Q: What does LDA give for a neutral V vacancy (site 1 of 2) in V2CGe (R3m) (28-atom cell, from the pure elements) (remark: doubtful: it includes the strain energy of another functional's geometry)?
A: The energy of formation is 3.27 eV.

Q: What does r2SCAN+D3(BJ) give for a neutral missing yttrium atom in scheelite LiYF4 (24-atom cell, μ_i = μ_i(pure element)) (remark: doubtful: the cell, or its vacuum, may be too small for this result)?
A: The energy of formation is 21.04 eV.

Q: What does PBEsol give for a neutral missing gallium atom in Ga1 Ni1 Sc2 (P4/mmm) (32-atom cell, μ_i = μ_i(pure element))?
A: The energy of formation is 1.81 eV.

Q: What does HSE06 give for a neutral missing yttrium atom in Rh3 Si1 Y2 (R-3m) (24-atom cell, μ_i = μ_i(pure element)) (remark: doubtful: it includes the strain energy of another functional's geometry)?
A: The energy of formation is 2.06 eV.

Q: What does HSE06 give for a neutral missing palladium atom (site 1 of 3) in Pd5 Sn1 (Cmmm) (Pd-rich environment, 36 atoms per supercell) (remark: doubtful: it includes the strain energy of another functional's geometry)?
A: The energy of formation is 0.91 eV.

Q: What does r2SCAN-L give for a neutral missing platinum atom (site 2 of 2) in Pd1 Pt4 S8 (R-3m) (26-atom cell, μ_i = μ_i(pure element)) (remark: doubtful: it includes the strain energy of another functional's geometry)?
A: The energy of formation is 1.53 eV.

Q: What does HSE06 give for a neutral Cs vacancy (next to 4 Au, 6 Cs and 4 I) in Cs3Au2I (P4/mmm) (24-atom cell, from the pure elements) (remark: doubtful: it includes the strain energy of another functional's geometry)?
A: The energy of formation is 2.53 eV.

Q: What does LDA give for a neutral missing magnesium atom (next to 3 Hf, 3 Mg and 8 Pt) in Hf1 Mg2 Pt3 (P-3m1) (36-atom cell, μ_i = μ_i(pure element)) (remark: doubtful: it includes the strain energy of another functional's geometry)?
A: The energy of formation is 2.85 eV.

Task: estimate the PET-OMAD-S (machine-learned potential) result for a neutral V-on-Ir antisite in V6IrGa (Pm-3) (32-atom cell, from the pure elements).
Answer: energy of formation 2.22 eV

Task: estimate the LDA result for a neutral missing silicon atom (next to 1 Ge, 1 Si and 2 Sn) in ordered Si0.5Ge0.25Sn0.25 (Imm2) (32-atom cell, μ_i = μ_i(pure element)) (remark: doubtful: it includes the strain energy of another functional's geometry).
Answer: energy of formation 1.54 eV

Q: What does HSE06 give for a neutral missing palladium atom (site 2 of 3) in Ba2 In1 Pd4 Sn3 (P-4m2) (30-atom cell, μ_i = μ_i(pure element)) (remark: doubtful: it includes the strain energy of another functional's geometry)?
A: The energy of formation is 1.53 eV.

Task: estimate the PBEsol result for a neutral palladium-on-indium antisite defect (site 2 of 2) in In3 Pd1 Pt12 (P4/mmm) (32-atom cell, μ_i = μ_i(pure element)).
Answer: energy of formation 1.29 eV

Task: estimate the HSE06 result for a neutral missing bromine atom (site 2 of 2) in Br6 Li1 Na1 Sn2 (R3) (30-atom cell, μ_i = μ_i(pure element)) (remark: doubtful: it includes the strain energy of another functional's geometry).
Answer: energy of formation 2.73 eV

Q: What does TM give for a neutral hydrogen interstitial defect in Ba1 O5 Si1 Zr1 (C2/c) (32-atom cell, μ_i = μ_i(pure element)) (remark: doubtful: it includes the strain energy of another functional's geometry)?
A: The energy of formation is 2.34 eV.

Task: estimate the LDA result for a neutral missing antimony atom in As2 Ga4 P1 Sb1 (Pm) (32-atom cell, μ_i = μ_i(pure element)) (remark: doubtful: it includes the strain energy of another functional's geometry).
Answer: energy of formation 2.45 eV

Q: What does SG4 give for a neutral missing cadmium atom (site 4 of 5) in Cd5 S3 Se3 Zn1 (Pm) (24-atom cell, μ_i = μ_i(pure element))?
A: The energy of formation is 3.43 eV.

Task: estimate the vdW-DF2 result for a neutral missing arsenic atom in As1 Sc3 Te3 (P2_1/m) (28-atom cell, μ_i = μ_i(pure element)) (remark: doubtful: it includes the strain energy of another functional's geometry).
Answer: energy of formation 3.65 eV

Q: What does PET-OMat-S+D3(BJ) (machine-learned potential) give for a neutral Se-on-Sn antisite in Hf2ZrSn2Se10 (P-3m1) (45-atom cell, from the pure elements)?
A: The energy of formation is 1.57 eV.

Task: estimate the HSE06 result for a neutral arsenic-on-gallium antisite defect (next to 4 As) in As3 Ga5 In1 P3 (Pmm2) (24-atom cell, μ_i = μ_i(pure element)) (remark: doubtful: it includes the strain energy of another functional's geometry).
Answer: energy of formation 2.58 eV

Q: What does rev-vdW-DF2 give for a neutral missing tin atom in Ca1 Ir1 Sn1 (P31m) (27-atom cell, μ_i = μ_i(pure element)) (remark: doubtful: it includes the strain energy of another functional's geometry)?
A: The energy of formation is 2.21 eV.

Task: estimate the r2SCAN result for a neutral Cu vacancy (site 2 of 3) in η2-AlCu (C2/m) (30-atom cell, Al-rich).
Answer: energy of formation 0.56 eV

Q: What does LDA give for a neutral fluorine interstitial defect in Bi1 Ga1 Se3 (P-1) (30-atom cell, μ_i = μ_i(pure element)) (remark: doubtful: it includes the strain energy of another functional's geometry)?
A: The energy of formation is -2.46 eV.

Q: What does MACE-MPA-0 (machine-learned potential) give for a neutral lanthanum self-interstitial in Cs1 Cu1 La2 Se4 (Cmcm) (32-atom cell, μ_i = μ_i(pure element))?
A: The energy of formation is 1.44 eV.

Q: What does PBEsol give for a neutral Mo vacancy (site 2 of 3) in Zr2TiMo3N6 (P312) (36-atom cell, from the pure elements)?
A: The energy of formation is 3.25 eV.

Q: What does HSE06 give for a neutral palladium-on-antimony antisite defect (8-fold site) in Ce1 Pd1 Sb2 (P4/nmm) (32-atom cell, μ_i = μ_i(pure element)) (remark: doubtful: it includes the strain energy of another functional's geometry)?
A: The energy of formation is 0.00 eV.

Task: estimate the LDA result for a neutral Ba vacancy in BaMgCuAs2 (I-4m2) (25-atom cell, from the pure elements) (remark: doubtful: it includes the strain energy of another functional's geometry).
Answer: energy of formation 4.80 eV

Task: estimate the PBEsol result for a neutral oxygen interstitial defect in Ag2 Cl6 Rh1 (R-3) (36-atom cell, μ_i = μ_i(pure element)) (remark: doubtful: it includes the strain energy of another functional's geometry).
Answer: energy of formation 2.16 eV

Task: estimate the r2SCAN result for a neutral missing barium atom in Ba1 Ge1 Mg1 (P2_13) (24-atom cell, μ_i = μ_i(pure element)).
Answer: energy of formation 3.58 eV

Q: What does HSE06 give for a neutral missing gallium atom (site 1 of 2) in Al1 Ga3 P2 Sb2 (Cmm2) (32-atom cell, μ_i = μ_i(pure element)) (remark: doubtful: it includes the strain energy of another functional's geometry)?
A: The energy of formation is 3.08 eV.

Q: What does SevenNet-0 (machine-learned potential) give for a neutral helium interstitial defect in Ge1 Nb2 Ni2 Si1 (P4mm) (24-atom cell, μ_i = μ_i(pure element))?
A: The energy of formation is -0.03 eV.

Q: What does WC give for a neutral germanium-on-tantalum antisite defect in Ge1 Ta1 Y1 (I4/mmm) (30-atom cell, μ_i = μ_i(pure element)) (remark: doubtful: it includes the strain energy of another functional's geometry)?
A: The energy of formation is 0.06 eV.

Q: What does PBEsol give for a neutral indium self-interstitial in Al4 Ga1 In3 N8 (Pm) (32-atom cell, μ_i = μ_i(pure element))?
A: The energy of formation is 7.35 eV.